First-principles data

| Compound | Space group | Method | Mean phonon frequency (Zn) [cm-1] | Mean phonon frequency (Mn) [cm-1] | Mean phonon frequency (Cr) [cm-1] | Mean phonon frequency (Te) [cm-1] |
|---|---|---|---|---|---|---|
| cubic ZnMnCr₄Te₈ | F-43m | r2SCAN+rVV10 | 131 | 166 | 209 | 114 |